Computed values

- vapor-phase ligand metathesis of CoCl$_{2}$ with SiH(CH$_{3}$)$_{3}$ giving CoHCl and SiCl(CH$_{3}$)$_{3}$: ωB97M-V//ωB97X-D3(BJ) (remark: not checked against measurements) activation enthalpy ΔH‡ at 298 K (quartet pathway, relative to isolated reactants) 45.8 kJ mol⁻¹
- reaction of SnCl$_{2}$ with Si$_{2}$Cl$_{6}$ to form Sn(SiCl$_{3}$)Cl and SiCl$_{4}$ in the gas phase: CCSD(T)//ωB97X-D3(BJ) (remark: not checked against measurements; its basis overbinds saddles with such heavy atoms, so the barrier is probably too low) ΔH‡(298 K) relative to separated reactants on the singlet surface 133.3 kJ mol⁻¹
- homogeneous gas-phase protolytic reaction between Ti(CH$_{3}$)Cl$_{3}$ and H$_{2}$O$_{2}$ producing Ti(CH$_{3}$)(OOH)Cl$_{2}$ and HCl: PW6B95-D3(BJ)//ωB97X-D3(BJ) (remark: the same calculation in ωB97M-V missed its lab check on activation energies) ΔH‡(298 K) relative to separated reactants on the singlet surface 22.1 kJ mol⁻¹
- homogeneous gas-phase protolytic reaction between Zr(CH$_{3}$O)Cl$_{3}$ and CH$_{3}$OH producing Zr(CH$_{3}$O)$_{2}$Cl$_{2}$ and HCl: PW6B95-D3(BJ)//ωB97X-D3(BJ) (remark: the same calculation in ωB97M-V missed its lab check on activation energies; the saddle lies below the separated products) ΔH‡(298 K) relative to separated reactants on the singlet surface 8.7 kJ mol⁻¹
- abstraction reaction RuCl2(CO)3 + CH3 → RuCl(CO)3 + CH3Cl in the gas phase: PBE0-D3(BJ)//ωB97X-D3(BJ) (ωB97X-V for some structures) (remark: the same calculation in ωB97M-V missed its lab check on activation energies) ΔH‡ (298 K, doublet path, vs. separated reactants) 14.0 kJ mol⁻¹
- insertion channel of the gas-phase GeH$_{2}$ + SiH(CH$_{3}$)$_{3}$ reaction leading to CH$_{3}$GeH$_{2}$SiH(CH$_{3}$)CH$_{3}$: ωB97M-V//ωB97X-D3(BJ) (remark: this method missed its lab check on activation energies) ΔH‡(298 K) relative to separated reactants on the singlet surface 72.4 kJ mol⁻¹
- homogeneous gas-phase protolytic reaction between Zn(C$_{2}$H$_{5}$)(OH) and H$_{2}$O producing Zn(OH)$_{2}$ and C$_{2}$H$_{6}$: CCSD(T)//ωB97X-D3(BJ) (remark: the same calculation in ωB97M-V missed its lab check on activation energies; its basis overbinds saddles with such heavy atoms, so the barrier is probably too low) ΔH‡(298 K) relative to separated reactants on the singlet surface 81.3 kJ mol⁻¹
- vapor-phase ligand metathesis of NbH$_{2}$F$_{3}$ with SiH$_{4}$ giving NbH$_{3}$F$_{2}$ and SiH$_{3}$F: ωB97M-V//ωB97X-D3(BJ) (remark: not checked against measurements) ΔH‡(298 K) relative to separated reactants on the singlet surface 34.5 kJ mol⁻¹